First-principles data

| crystal | symmetry | system | theory | remark | A_iso(²⁹Si) [MHz] | silicon-29 dipolar hyperfine coupling constant (A∥ − A_iso)/2 [MHz] |
|---|---|---|---|---|---|---|
| diamond cubic Si | Fd-3m, cubic | substitutional Ag (AgSi), charge +1, spin 1, about Cs symmetry, nucleus: Si with 3 Si at 2.33 to 2.35 Å and 1 Ag at 2.49 Å, with the most spin | r²SCAN on HSE06 geometries | the ground state is unsure; the isotropic part lacks core polarization | -54.2 | -18.4 |
| 4H-SiC | P63mc, hexagonal | Mg–P defect pair (MgSi–PC), 4H polytype, charge +1, spin 1, on the quasi-cubic site of C and the quasi-cubic site of Si, about Cs symmetry, nucleus: Si with 4 C at 1.85 to 1.88 Å, 1.85 Å from the atom with the most spin, mean of 2 alike, the higher in isotropic coupling's size of 2 such | PBEsol on HSE06 geometries | the isotropic part lacks core polarization | 9.82 | -0.60 |